DFT results

Pt4PdCa2Sb3 (P-4m2) was studied in r2SCAN, where its states at the Fermi level per eV per atom of its element (Ca 3d) equals 0.27, its states at the Fermi level per eV per atom of its element (Pd 4d) equals 0.44, its states at the Fermi level per eV per atom of its element (Pt 5d) equals 0.38, its states at the Fermi level per eV per atom of its element (Sb 5s) equals 0.040 and its states at the Fermi level per eV per atom of its element (Sb 5p) equals 0.49.

Within r2SCAN+rVV10, Sn2YTe4 (Cmcm) is found to have a states at the Fermi level per eV per atom of its element (Y 4d) of 0.26, a states at the Fermi level per eV per atom of its element (Sn 5s) of 0.27, a states at the Fermi level per eV per atom of its element (Sn 5p) of 0.12, a states at the Fermi level per eV per atom of its element (Te 5s) of 0.011 and a states at the Fermi level per eV per atom of its element (Te 5p) of 0.43.